DFT results

Task: estimate the r2SCAN+rVV10 result for the reaction O-HfI3* + H2O + H2O → O-HfI2(OH)* + HI + H2O (co-reactant's ligand exchange; following O-H* + HfI4 → O-HfI3* + HI; the grafted Hf is bonded to one O and one OH of the surface) on α-cristobalite SiO2(101) with 4.9 single silanols per nm² (1.63 nm² cell).
Answer: zero-point correction to the co-adsorption energy of both molecules before reaction 0.24 eV and zero-point correction to the reaction energy (from the separated reactants to the separated products) -0.08 eV